Simulation summary

Within MS1, Ba2Pt6GaAs [R-3m, No. 166] is found to have a DOS within ~0.4 eV of E_F of 0.403 states/eV per atom.
Li at the Sc position (Li(Sc)) in L21 ScNi2Ga (substituted fraction x = 1/8) was studied in PBEsol, where its DOS within ~0.4 eV of E_F equals 0.654 states/eV per atom.
HfPd6Ag [P4/mmm, No. 123] was studied in PBEsol, where its DOS within ~0.4 eV of E_F equals 0.800 states/eV per atom.
Bi at the Sn position (Bi(Sn)) in Sc5Sn3 [P63/mcm, No. 193] (substituted fraction x = 1/12) was studied in r2SCAN+SOC, where its DOS within ~0.4 eV of E_F equals 0.690 states/eV per atom.
A neutral P vacancy in YZrPSe [R3m] (28-atom cell) was studied in HSE06, where its DOS within ~0.4 eV of E_F equals 0.370 states/eV per atom.
Neutral antisite C on the N sublattice (C(N)) in Ta2CN [P-6m2, No. 187] (supercell of 32 atoms) was studied in r²SCAN, where its DOS within ~0.4 eV of E_F equals 0.523 states/eV per atom.
AuCuSi [F-43m, No. 216] was studied in HSE06 (remark: doubtful), where its DOS within ~0.4 eV of E_F equals 0.335 states/eV per atom.
Within r2SCAN+SOC, neutral antisite Ru on the Pt sublattice (Ru(Pt)) (5-fold site) in Ca2RuPt3Si4 [P-4m2, No. 115] (supercell of 30 atoms) is found to have a DOS within ~0.4 eV of E_F of 0.393 states/eV per atom.
Within r²SCAN, VAl2 [Fddd, No. 70] is found to have a DOS within ~0.4 eV of E_F of 0.586 states/eV per atom.
Within r2SCAN+rVV10, a neutral Si-on-Pt antisite (site 2 of 3) in Ca2MgPt4Si3 [P-4m2] (30-atom cell) is found to have a DOS within ~0.4 eV of E_F of 0.441 states/eV per atom.
Within AM05, Ba3FeTa2O9 [P-3m1, No. 164] is found to have a DOS within ~0.4 eV of E_F of 0.200 states/eV per atom, a degree of spin polarisation around E_F of -99.97 % and a maximum local spin moment of 3.624 Bohr magnetons.
ordered Hf0.75Zr0.25Ru [Pmmm, No. 47] was studied in TM, where its DOS within ~0.4 eV of E_F equals 0.273 states/eV per atom.
Within HISS, Sc6Sn2O [P-3m1, No. 164] is found to have a DOS within ~0.4 eV of E_F of 0.765 states/eV per atom.
Within LDA, MoAl2 [Cmcm, No. 63] is found to have a DOS within ~0.4 eV of E_F of 0.305 states/eV per atom.
A15 Mo3Si [Pm-3n] was studied in HSE06, where its DOS within ~0.4 eV of E_F equals 0.390 states/eV per atom.
Within r²SCAN, Pb at the Ru position (Pb(Ru)) (site 1 of 2) in Ru2Si [Pnma, No. 62] (doped with 6.25% lead) is found to have a DOS within ~0.4 eV of E_F of 0.706 states/eV per atom.